Computed values

## CaPd2PSi in I4mm, No. 107
MACE-MPA-0 (machine-learned potential) results
formation energy from the elements: -0.84 eV atom⁻¹

## RuIr3 in Pmmm, No. 47
DFT-r2SCAN results
formation energy from the elements: -0.02 eV atom⁻¹

## In4AlP4As in I-4m2, No. 119
DFT-PBEsol results
formation energy from the elements: -0.27 eV atom⁻¹

## Rb2Li2SnO4 in C2/m
DFT (LDA) results
remark: doubtful: it includes the strain energy of another functional's geometry
formation energy from the elements: -2.00 eV atom⁻¹

## BaRhNiGa2 in I-4m2, No. 119
DFT-r2SCAN results
formation energy from the elements: -0.52 eV atom⁻¹

## In4BSb5 in Imm2
DFT-HSE06 results
formation energy from the elements: 0.00 eV atom⁻¹

## Sc6Ga2C in Fm-3m, No. 225
DFT (LDA) results
formation energy from the elements: -0.58 eV atom⁻¹

## InYSn2 in P4/mmm, No. 123
DFT-PBEsol results
formation energy from the elements: -0.53 eV atom⁻¹

## In3S in R-3m
PBEsol+D3(BJ) results
remark: doubtful: it includes the strain energy of another functional's geometry
formation energy from the elements: -0.24 eV atom⁻¹

## Nb2IrRh in P4/mmm
MS2 results
formation energy from the elements: -0.50 eV atom⁻¹

## Sn3Zn3Te5Se in Cm, No. 8
rVV10 results
formation energy from the elements: -0.28 eV atom⁻¹

## Hf2VRu in P4/mmm
rSCAN results
remark: not the ground state
formation energy from the elements: -0.42 eV atom⁻¹

## Zr4PdAg in Cmmm, No. 65
DFT (LDA) results
formation energy from the elements: -0.32 eV atom⁻¹

## IrGaS in Pmn2_1, No. 31
RPA@r²SCAN results
formation energy from the elements: -0.52 eV atom⁻¹

## Li4MgN2 in R-3m
DFT-PBEsol results
formation energy from the elements: -0.42 eV atom⁻¹

## Ti4V2CN5 in P3m1, No. 156
DFT-HSE06 results
remark: doubtful: it includes the strain energy of another functional's geometry
formation energy from the elements: -1.34 eV atom⁻¹

## Pt2Ge in I4/mmm, No. 139
BEEF-vdW results
formation energy from the elements: -0.36 eV atom⁻¹

## In2GaBP4 in Pmm2
DFT-PBEsol results
formation energy from the elements: -0.11 eV atom⁻¹

## MgZn3SSe3 in Cm, No. 8
DFT-r2SCAN results
formation energy from the elements: -1.03 eV atom⁻¹

## AgCNS in R3m, No. 160
DFT-PBEsol results
formation energy from the elements: 0.28 eV atom⁻¹
experiment: AgCNS (thiocyanate, C2/c): formation enthalpy 21 kcal/mol (298 K)

## BaTa2O6 in P-31m
DFT-PBEsol results
formation energy from the elements: -3.06 eV atom⁻¹

## Ga4PN2Sb in Pm, No. 6
DFT-r2SCAN results
formation energy from the elements: -0.20 eV atom⁻¹

## Li2LaGaO4 in I-42m, No. 121
DFT-HSE06 results
formation energy from the elements: -2.55 eV atom⁻¹

## Ti3Si4C7 in R3m, No. 160
r²SCAN+SOC results
remark: doubtful: it includes the strain energy of another functional's geometry
formation energy from the elements: -0.27 eV atom⁻¹